At the B3LYP-D4/C-PCM with 12 explicit outer waters level, [WOF4(OH)]- in aqueous media (octahedral, singlet) shows a mean bond length from W to F of 1.954 Å, a mean bond length from W to oxo of 1.717 Å, a mean bond length from W to hydroxide of 1.873 Å, a number of hydrogen bonds donated to the outer waters of 1 and a number of hydrogen bonds accepted from the outer waters of 4.